Calculations on ordered Mg₀.₅Zn₀.₅O (space group P3m1, No. 156) with MACE-MPA-0 (machine-learned potential) yield a total-energy difference E − E_Fmm2 of -9.090 meV/atom. Calculations on w-BN (space group P63mc) with GFN1-xTB (tight binding) yield a total-energy difference E − E_Fmm2 of -92.73 meV/atom.